Calculated properties

compound  symmetry  theory  result
orthorhombic TiMo6Cr  Cmmm  DFT (r2SCAN)  volume 15.1 A^3/atom
In3GaAs3Bi  Cm  DFT (r2SCAN)  ΔH_f -0.26 eV/atom
Sc4AlSeS2  P2/m  r2SCAN+rVV10  ΔH_f -1.60 eV/atom
trigonal Al2B2P3Sb  P3m1  r2SCAN+SOC  ΔH_f -0.08 eV/atom